Formula  Symmetry  Case  Theory  Remark  Result
Cd2Si2PAs3  P1  P1 order with 58% unlike pairs  GAM  doubtful: it includes the strain energy of another functional's geometry  ΔE relative to the C2 configuration 110.7 meV atom⁻¹
AlGe2O6Ta  R-3, No. 148  -  mBJ  -  calculated lowest direct bandgap 3.305 eV
Ba2Pt4In3Ga  P-4m2  -  PET-OMat-S (machine-learned potential)  -  frequency of the lowest Γ-point optical mode (negative values denote imaginary frequencies) -33.24 1/cm
CuInSn  P4mm, No. 99  at 1 gigapascals  PET-OMAD-S (machine-learned potential)  -  volume per atom 20.0 Å^3/atom
C4H8N2O4  C2/m, No. 12  -  DFT-LDA  doubtful  reciprocal of the direction-averaged inverse hole effective mass 5.388 m_0
Li5SbO5  C2/m  on the lattice of Li5BiO5  HSE06 hybrid DFT  -  calculated lowest direct bandgap 4.777 eV
RuGaH6  R-3  -  HSE06 hybrid DFT  doubtful: it relaxed to a cell whose proportions differ from the given one's by over 8%  formation enthalpy 0.30 eV atom⁻¹
IrMnMoTa  F-43m, No. 216  -  PET-OMat-S (machine-learned potential)  -  Hill shear modulus 99.78 GPa; modulus of elasticity (Hill average) 258.4 GPa; C11 318.5 GPa; C12 155.4 GPa; C44 114.2 GPa; ν_VRH 0.295